Calculated properties

| Crystal | Symmetry | System | Theory | Remark | Result |
|---|---|---|---|---|---|
| monoclinic hafnium(IV) oxide | - | Zr–H defect pair (Zr_{Hf}–H_{i}), charge 0, spin 1/2, about C1 symmetry, nucleus: H with 1 O at 0.98 Å and 1 Zr at 2.34 Å, part of the defect, 2.34 Å from the atom with the most spin | r²SCAN on HSE06 geometries | this charge is never the stable one | ¹H isotropic hyperfine coupling constant 8.45 MHz; ¹H anisotropic hyperfine constant b (A∥ = a + 2b) 3.01 MHz; site spin magnetisation (Voronoi-cell integration) 0.014 electrons |
| alpha-aluminum(III) oxide | R-3c | Hf–H defect pair (Hf_{Al}–H_{i}), charge -1, spin 1/2, about C1 symmetry, nucleus: H with 1 Al at 1.69 Å and 1 Hf at 1.76 Å, part of the defect, 1.76 Å from the atom with the most spin | r²SCAN on HSE06 geometries | - | ¹H isotropic hyperfine coupling constant -18.1 MHz; ¹H anisotropic hyperfine constant b (A∥ = a + 2b) 6.90 MHz; site spin magnetisation (Voronoi-cell integration) 0.066 electrons |
| baddeleyite (zirconium(IV) oxide) | - | Ta–H defect pair (Ta_{Zr}–H_{i}), charge -1, spin 1/2, about C1 symmetry, nucleus: H with 1 Ta at 1.81 Å and 1 Zr at 2.18 Å, part of the defect, 1.81 Å from the atom with the most spin | DD-PBE0 on HSE06 geometries | - | ¹H isotropic hyperfine coupling constant -21.5 MHz; ¹H anisotropic hyperfine constant b (A∥ = a + 2b) 6.87 MHz; site spin magnetisation (Voronoi-cell integration) 0.005 electrons |
| gallium monophosphide | - | N–H defect pair (N_{P}–H_{i}), charge 0, spin 1/2, about C3v symmetry, nucleus: H with 1 N at 1.04 Å, part of the defect, 2.12 Å from the atom with the most spin | HSE06 | - | ¹H isotropic hyperfine coupling constant -32.4 MHz; ¹H anisotropic hyperfine constant b (A∥ = a + 2b) 24.7 MHz; site spin magnetisation (Voronoi-cell integration) 0.210 electrons; s contribution to the site's PAW-sphere spin magnetisation -0.007 electrons; spin-up minus spin-down p occupation in the atom's PAW sphere 0.016 electrons |
| hexagonal lanthanum sesquioxide | - | Hf–H defect pair (Hf_{La}–H_{i}), charge -1, spin 1/2, about Cs symmetry, nucleus: H with 1 Hf at 2.10 Å and 4 La at 2.53 to 2.90 Å, part of the defect, 5.99 Å from the atom with the most spin | r²SCAN on HSE06 geometries | a lower, rearranged state exists; the cell is far too small for this state | ¹H isotropic hyperfine coupling constant 4.55 MHz; ¹H anisotropic hyperfine constant b (A∥ = a + 2b) 0.36 MHz; site spin magnetisation (Voronoi-cell integration) 0.002 electrons |
| h-boron nitride | - | Si–H defect pair (Si_{B}–H_{i}), at the measured lattice, charge +1, spin 1/2, about Cs symmetry, nucleus: H with 1 N at 1.03 Å, part of the defect, 2.24 Å from the atom with the most spin | DD-PBE0 on HSE06 geometries | this charge is never the stable one | ¹H isotropic hyperfine coupling constant 26.2 MHz; ¹H anisotropic hyperfine constant b (A∥ = a + 2b) 3.03 MHz; site spin magnetisation (Voronoi-cell integration) 0.020 electrons |
| hafnium zirconate | Pc | W–H defect pair (W_{Hf}–H_{i}), polar orthorhombic phase, Hf and Zr in alternate (001) planes, charge +1, spin 1, about C1 symmetry, nucleus: H with 1 O at 0.97 Å, 1 W at 2.41 Å and 1 Zr at 2.41 Å, part of the defect, 2.41 Å from the atom with the most spin | HSE06 | - | ¹H isotropic hyperfine coupling constant 5.68 MHz; ¹H anisotropic hyperfine constant b (A∥ = a + 2b) 4.65 MHz; site spin magnetisation (Voronoi-cell integration) 0.017 electrons; s contribution to the site's PAW-sphere spin magnetisation 0.003 electrons |
| hafnium(IV) silicate | I41/amd | La–H defect pair (La_{Hf}–H_{i}), charge -1, spin 1/2, about C1 symmetry, nucleus: H with 2 Si at 1.87 to 2.05 Å, 4 O at 1.91 to 2.14 Å and 1 La at 2.62 Å, part of the defect and with the most spin | HSE06 | this charge is never the stable one | ¹H isotropic hyperfine coupling constant 1227 MHz; ¹H anisotropic hyperfine constant b (A∥ = a + 2b) 4.19 MHz; site spin magnetisation (Voronoi-cell integration) 0.602 electrons; s contribution to the site's PAW-sphere spin magnetisation 0.321 electrons; spin-up minus spin-down p occupation in the atom's PAW sphere 0.001 electrons |
| MgO | Fm-3m | Sc on Mg's site next to interstitial H, charge +1, spin 1/2, about C3v symmetry, nucleus: H with 4 O at 1.74 to 1.98 Å, 3 Mg at 1.88 Å and 1 Sc at 1.93 Å, part of the defect and with the most spin | r²SCAN on HSE06 geometries | this charge is never the stable one | ¹H isotropic hyperfine coupling constant 1063 MHz; ¹H anisotropic hyperfine constant b (A∥ = a + 2b) 2.60 MHz; site spin magnetisation (Voronoi-cell integration) 0.441 electrons |
| beta-Ga2O3 | C2/m | Ti on Ga's site next to interstitial H, charge +1, spin 1/2, on the Ga site with 6 O at a mean 2.00 Å, about C1 symmetry, nucleus: H with 1 O at 0.98 Å, part of the defect, 2.86 Å from the atom with the most spin | r²SCAN on HSE06 geometries | - | ¹H isotropic hyperfine coupling constant 0.73 MHz; ¹H anisotropic hyperfine constant b (A∥ = a + 2b) 3.23 MHz; site spin magnetisation (Voronoi-cell integration) 0.001 electrons |
| gallium monoarsenide | - | Si–H defect pair (Si_{Ga}–H_{i}), charge +1, spin 1/2, about C3v symmetry, nucleus: H with 1 Si at 1.54 Å and 1 As at 1.86 Å, part of the defect, 1.86 Å from the atom with the most spin | DD-PBE0 on HSE06 geometries | this charge is never the stable one | ¹H isotropic hyperfine coupling constant -25.5 MHz; ¹H anisotropic hyperfine constant b (A∥ = a + 2b) 19.9 MHz; site spin magnetisation (Voronoi-cell integration) 0.133 electrons |
| aluminium nitride | - | Ga–H defect pair (Ga_{Al}–H_{i}), charge 0, spin 1/2, about Cs symmetry, nucleus: H with 3 Al at 1.97 Å and 3 N at 2.11 to 2.12 Å, part of the defect and with the most spin | DD-PBE0 on HSE06 geometries | this charge is never the stable one | ¹H isotropic hyperfine coupling constant 1161 MHz; ¹H anisotropic hyperfine constant b (A∥ = a + 2b) -0.18 MHz; site spin magnetisation (Voronoi-cell integration) 0.543 electrons |
| indium monophosphide | - | O–H defect pair (O_{P}–H_{i}), charge +1, spin 1/2, about C3v symmetry, nucleus: H with 1 O at 0.99 Å, part of the defect and with the most spin | PBEsol on HSE06 geometries | this charge is never the stable one | ¹H isotropic hyperfine coupling constant -4.24 MHz; ¹H anisotropic hyperfine constant b (A∥ = a + 2b) 14.4 MHz; site spin magnetisation (Voronoi-cell integration) 0.218 electrons |